{"compound": "LaVAl2", "space_group": "P63/mmc", "method": "r2SCAN", "D_calc [g cm⁻³]": 4.81, "E_hull (compound itself excluded from the hull) [meV/atom]": 81, "E_coh [eV atom⁻¹]": 4.31, "electronic DOS g(EF) [per eV per atom]": 0.66}
{"compound": "orthorhombic VWFe6", "space_group": "No. 38", "method": "OFR2", "D_calc [g cm⁻³]": 10.44, "electronic DOS g(EF) [per eV per atom]": 0.94}
{"compound": "rhombohedral Bi2O3", "space_group": "No. 155", "observed": "Bi2O3 (P21/c): cohesive energy 1735.6 kJ/mol, or 3.5977 eV per atom (298 K, enthalpy of atomisation at 298.15 K); Bi2O3 (α, P21/c): density 9.4 g/cm³ (X-ray density)", "method": "r2SCAN", "D_calc [g cm⁻³]": 8.65, "E_hull (compound itself excluded from the hull) [meV/atom]": 195, "E_coh [eV atom⁻¹]": 3.71}
{"compound": "orthorhombic Bi2RuO5", "space_group": "No. 71", "method": "r2SCAN+rVV10", "D_calc [g cm⁻³]": 9.22, "E_hull (compound itself excluded from the hull) [meV/atom]": -20, "E_coh [eV atom⁻¹]": 4.58}
{"compound": "monoclinic Ag2TiWO6", "space_group": "No. 15", "system": "spin-restricted", "method": "r2SCAN", "D_calc [g cm⁻³]": 6.76, "E_coh [eV atom⁻¹]": 5.52}
{"compound": "hexagonal Cu5FeIn6O13", "space_group": "No. 187", "method": "r2SCAN+U", "D_calc [g cm⁻³]": 6.32, "E_hull (compound itself excluded from the hull) [meV/atom]": 10}
{"compound": "anti-Ruddlesden–Popper Ca4As2O", "space_group": "I4/mmm", "method": "r2SCAN", "D_calc [g cm⁻³]": 3.42, "E_hull (compound itself excluded from the hull) [meV/atom]": -51, "E_coh [eV atom⁻¹]": 4.37}
{"compound": "YCu3Sb3", "space_group": "Pmn21", "method": "r2SCAN+rVV10", "D_calc [g cm⁻³]": 7.65, "E_hull (compound itself excluded from the hull) [meV/atom]": 24, "E_coh [eV atom⁻¹]": 3.98, "electronic DOS g(EF) [per eV per atom]": 0.31}
{"compound": "orthorhombic RuAs4", "space_group": "No. 23", "system": "spin-restricted", "method": "r2SCAN+rVV10", "D_calc [g cm⁻³]": 6.52, "E_coh [eV atom⁻¹]": 3.95, "electronic DOS g(EF) [per eV per atom]": 0.402}
{"compound": "monoclinic RhTaMoO7", "space_group": "No. 4", "method": "r2SCAN+rVV10", "D_calc [g cm⁻³]": 7.24, "E_hull (compound itself excluded from the hull) [meV/atom]": 52, "E_coh [eV atom⁻¹]": 6.14}
{"compound": "Na9Fe4VMo5O28", "space_group": "R3m", "method": "r2SCAN+U", "D_calc [g cm⁻³]": 3.78, "E_hull (compound itself excluded from the hull) [meV/atom]": 35}
{"compound": "cubic CsMnIrH6", "space_group": "No. 198", "method": "r2SCAN", "D_calc [g cm⁻³]": 5.24, "E_hull (compound itself excluded from the hull) [meV/atom]": -51, "E_coh [eV atom⁻¹]": 3.11}
{"compound": "triclinic CaAlO2", "space_group": "No. 1", "method": "r2SCAN", "D_calc [g cm⁻³]": 3.21, "E_hull (compound itself excluded from the hull) [meV/atom]": 63, "E_coh [eV atom⁻¹]": 5.80, "electronic DOS g(EF) [per eV per atom]": 0.05}
{"compound": "trigonal BiNbSbSe6", "space_group": "No. 156", "method": "r2SCAN+rVV10", "D_calc [g cm⁻³]": 6.46, "E_hull (compound itself excluded from the hull) [meV/atom]": 183, "E_coh [eV atom⁻¹]": 3.52, "electronic DOS g(EF) [per eV per atom]": 0.55}
{"compound": "Fe2Al2Si3", "space_group": "I4/mmm", "method": "r2SCAN", "D_calc [g cm⁻³]": 4.45, "E_hull (compound itself excluded from the hull) [meV/atom]": 195, "E_coh [eV atom⁻¹]": 4.42, "electronic DOS g(EF) [per eV per atom]": 0.25}
{"compound": "MgHfZn2", "space_group": "I4/mmm", "method": "PBEsol", "D_calc [g cm⁻³]": 8.14, "electronic DOS g(EF) [per eV per atom]": 0.36}
{"compound": "triclinic TiGeNbTe4", "space_group": "No. 2", "method": "r2SCAN+rVV10", "D_calc [g cm⁻³]": 6.49, "E_hull (compound itself excluded from the hull) [meV/atom]": 36, "E_coh [eV atom⁻¹]": 4.28, "electronic DOS g(EF) [per eV per atom]": 0.20}
{"compound": "CuF", "space_group": "Cmcm", "method": "r2SCAN", "D_calc [g cm⁻³]": 5.64, "E_coh [eV atom⁻¹]": 3.53}
{"compound": "triclinic AuInMoS4", "space_group": "No. 2", "method": "r2SCAN+rVV10", "D_calc [g cm⁻³]": 5.81, "E_coh [eV atom⁻¹]": 4.20}
{"compound": "rhombohedral ScZn2Ge3", "space_group": "No. 166", "method": "r2SCAN", "D_calc [g cm⁻³]": 5.61, "E_hull (compound itself excluded from the hull) [meV/atom]": 16, "E_coh [eV atom⁻¹]": 3.40, "electronic DOS g(EF) [per eV per atom]": 0.10}
{"compound": "tetragonal FeSn2Ge", "space_group": "No. 136", "method": "r2SCAN", "D_calc [g cm⁻³]": 7.22, "E_hull (compound itself excluded from the hull) [meV/atom]": 280, "E_coh [eV atom⁻¹]": 3.51, "electronic DOS g(EF) [per eV per atom]": 0.33}
{"compound": "trigonal MnPd4AlB2", "space_group": "No. 164", "method": "r2SCAN", "D_calc [g cm⁻³]": 8.22, "E_hull (compound itself excluded from the hull) [meV/atom]": 342, "E_coh [eV atom⁻¹]": 4.64, "electronic DOS g(EF) [per eV per atom]": 0.30}
{"compound": "NiAl2ZrN4", "space_group": "C2/m", "method": "r2SCAN", "D_calc [g cm⁻³]": 5.05, "E_hull (compound itself excluded from the hull) [meV/atom]": 93, "E_coh [eV atom⁻¹]": 5.84}
{"compound": "tetragonal SrMn2Co2Al2Ge2", "space_group": "No. 99", "method": "r2SCAN", "D_calc [g cm⁻³]": 5.89, "E_hull (compound itself excluded from the hull) [meV/atom]": 164, "E_coh [eV atom⁻¹]": 3.99, "electronic DOS g(EF) [per eV per atom]": 0.40}